r2SCAN meta-GGA predicts that rhombohedral MgHf2Rh4Sn in R-3m has an enthalpy of formation of -0.86 eV/atom. r2SCAN meta-GGA predicts that rhombohedral Ba8W3Re2O24 in R-3m has an enthalpy of formation of -2.69 eV/atom. r2SCAN meta-GGA predicts that CsRb2EuF6 in C2/m has an enthalpy of formation of -3.33 eV/atom. r2SCAN meta-GGA gives trigonal NaLi2YBi2 in P-3m1 an enthalpy of formation of -0.78 eV/atom. r2SCAN+U predicts that cubic Ba2LuUO6 in Fm-3m has an enthalpy of formation of -3.60 eV/atom. r2SCAN+rVV10 gives Ba2ZrSe4 in P21/m an enthalpy of formation of -2.00 eV/atom. r2SCAN meta-GGA predicts that tetragonal Fe2Zn5 in P4/mbm has an enthalpy of formation of 0.02 eV/atom. r2SCAN meta-GGA gives monoclinic TaNb in P2_1/m an enthalpy of formation of 0.00 eV/atom. r2SCAN meta-GGA predicts that orthorhombic Ba3In9Sn2 in Immm has an enthalpy of formation of -0.47 eV/atom. r2SCAN meta-GGA predicts that orthorhombic NaLiCdF4 in Imma has an enthalpy of formation of -2.75 eV/atom. r2SCAN meta-GGA gives tetragonal Zn2Al in I4/mmm an enthalpy of formation of 0.04 eV/atom. r2SCAN meta-GGA gives AmZnPO in R-3m an enthalpy of formation of -1.78 eV/atom.